DFT results

When a Zn atom (bonded to 3 O; to 4 O without the defect; 2.37 Å from the defect) at an O vacancy (charge +2; the missing O was bonded to 1 Ga and 2 Zn; nearest metals Zn at 2.2 Å, Zn at 2.4 Å, Ga at 2.5 Å, Ga at 2.7 Å and Ga at 2.7 Å) in amorphous InGaZnO4 generated with a cooling rate of 270 K/ps is calculated with r2SCAN (remark: such values missed their lab check; a learned potential made the glass; includes a lasting rearrangement of the glass), the ⁶⁷Zn NMR quadrupolar coupling parameter C_Q is 56.9 MHz and the quadrupolar asymmetry parameter η_Q is 0.13.